Computed values

Compound & Symmetry & Method & Lowest optical-branch frequency at the BZ center (negative for an imaginary mode) [cm-1] & Basal-plane resistivity due to electron-phonon scattering at room temperature [uOhm cm] & c-axis ρ$_{e}$-ph at room temperature [uOhm cm] & Total EPC strength λ & Electronic mean free path at room temperature [nm] \\
\hline
RuNb$_{2}$ & I4/mmm & r²SCAN & 142.3 & 27.61 & 37.11 & 0.960 & 3.951 \\